First-principles data

Q: What does PET-MAD-S 1.6 (machine-learned potential) give for Zn3TiZr2 [No. 123]?
A: The bulk modulus B is 109 GPa.

Task: estimate the DFT-HSE06 result for AgLi2NaI4 [No. 39].
Answer: bulk modulus B 16 GPa

Task: estimate the DFT-PBEsol result for AuV4C2S [No. 187].
Answer: bulk modulus B 216 GPa

Task: estimate the DFT-HSE06 result for BiPd3Ca2 [No. 166].
Answer: bulk modulus B 76 GPa

Q: What does DFT-PBEsol give for SnAl2Sr3Ge [No. 44]?
A: The bulk modulus B is 41 GPa.

Task: estimate the MACE-MPA-0 (machine-learned potential) result for Ni4Co7Ru [No. 156].
Answer: bulk modulus B 208 GPa

Q: What does DFT-PBEsol give for Ga4Ge2SeS [No. 82]?
A: The bulk modulus B is 61 GPa.

Q: What does PET-OMat-S+D3(BJ) (machine-learned potential) give for Au3La3AsP2H3 [No. 146]?
A: The bulk modulus B is 89 GPa.

Task: estimate the PET-OMat-S (machine-learned potential) result for Ti3Rh6Fe2Co [C2/m].
Answer: bulk modulus B 152 GPa

Task: estimate the DFT-r2SCAN result for Ni3Pd [No. 166].
Answer: bulk modulus B 203 GPa

Task: estimate the DFT-PBEsol result for Zn6AuPd2 [No. 189].
Answer: bulk modulus B 131 GPa

Q: What does PET-MAD-S 1.6 (machine-learned potential) give for Ga8P2As4BiSb [No. 121]?
A: The bulk modulus B is 61 GPa.

Q: What does DFT-r2SCAN give for Ga3AlNi2Y2 [No. 8]?
A: The bulk modulus B is 99 GPa.

Task: estimate the DFT-PBEsol result for Al3PtRu4Ti2 [No. 160].
Answer: bulk modulus B 228 GPa

Task: estimate the MACE-MPA-0 (machine-learned potential) result for SnTiZr [No. 189].
Answer: bulk modulus B 110 GPa

Q: What does DFT-r2SCAN give for Ga4RhLaSiGe [No. 99]?
A: The bulk modulus B is 97 GPa.